We ran DD-PBE0 on HSE06 geometries on the nitrogen–sulfur complex (N_C–S_C) in cubic diamond (carbon) (charge +2, spin 1/2, about C3v symmetry, nucleus: C with 4 C at 1.52 to 1.55 Å, 4.26 Å from the atom with the most spin, mean of 3 alike) and found that its isotropic HFCC for ¹³C is 15.6 MHz, its dipolar ¹³C hyperfine coupling constant T (A∥ = a_iso + 2T) is 2.21 MHz and its Voronoi spin population of the atom is 0.019 electrons.
When the step in which adsorbed Cu(dmap)2 gives adsorbed Cu(CH3N(CH3)CH2C(CH3)O)(dmap) and adsorbed H on Al-terminated θ-CuAl2(001) precovered by 2.7 C2H5 per square nanometre (1.83 nm² cell, dmap: 1-dimethylamino-2-propoxide) is calculated with rev-vdW-DF2 (remark: this method missed its lab check on clean surfaces' barriers; the surface itself rearranges; an adsorbed state may be short-lived; further bonds break past the saddle), the Ea from the adsorbed reactant is 1.55 eV.
We ran PBEsol on O-deficient, Gd-doped monoclinic HfO2 (P21/c), 6.25% of cation sites holding Gd and 1.56% of O sites empty for charge neutrality (clamped to the polar phase's (001) plane at 0% biaxial strain, in its own lowest orientation, one quasi-random Hf30Gd2O63 cell) (remark: not checked against measurements) and found that its total energy relative to the ferroelectric orthorhombic (Pca2_1) film is -37.7 meV per formula unit.
We ran harmonic transition-state theory on rev-vdW-DF2 on the dissociation of adsorbed SiH2I2 into adsorbed SiH2I and I on CH2CHCH2-precovered Co/Si-terminated CoSi(100) (3.4 CH2CHCH2/nm²) (1.17 nm² cell) (remark: this method missed its lab check on clean surfaces' barriers; the barrier may be too high, as the path starts above the reactants' lowest state; the layer rearranges into a higher form than its reference, and a lower one may exist) and found that its log₁₀ of the reaction probability per gas-surface collision at 300 °C, without blocking by the layer is 0.0.
When the ligand transfer F* + HI → I* + HF, which hands I to a top La atom (originally bonded to 9 F) on LaF3 surface with (0001) orientation (1.33 nm² cell) is calculated with HSE06-D3(BJ)//r2SCAN+rVV10 (remark: not checked against measurements; other bonds change too), the ΔE_ads before reaction (negative if bound) is -0.47 eV, the energy of the separated products relative to the separated reactants is -0.43 eV, the ΔE_rxn (separated reactants → adsorbed products, before desorption) is -0.89 eV and the desorption energy of the volatile product is 0.46 eV.
We ran B3LYP-D4/C-PCM on the third transition state in the aqueous cleavage of the Si-Ge bond of SiH(GeH3)(OH)-GeH3 (a cluster model of SiGe) by NH2O⁻ (3 further explicit waters, etchant at 1 mol/L, associative path; at this point: H transfer) and found that its interatomic distance r(Si-Ge) for the bond to the departing group is 4.133 Å and its magnitude of the unstable-mode frequency is 1400 cm⁻¹.
We ran HISS on an O vacancy with 2 N in place of 2 O beside it near the interface of orthorhombic HfO2(100) on amorphous SiO2 (0.3 Å into the orthorhombic HfO2 from interface 1) (remark: one site in one model; shallow levels aren't counted; the defect moves or rebonds away from this site; includes a wider rearrangement of the stack; a more oxidized form may be more stable) and found that its lowest-energy charge state with the Fermi level at the valence-band maximum of orthorhombic HfO2 is 4 e and its stable charge state (EF at CBM of orthorhombic HfO2) is -2 e.
We ran ωB97M-V/SMD//B3LYP-D4 on hydrolysis by water of the Si-Si bond of SiF3-SiF3 in aqueous solution (cluster model of silicon) (3 further explicit waters, in pure water, associative path) (remark: this method missed its lab check) and found that its largest free energy barrier at 25 °C measured from the reactants or any preceding minimum is 49.6 kJ mol⁻¹ and its log10 of the per-bond transition state theory rate in s⁻¹ at 25 °C in pure H2O is 4.1.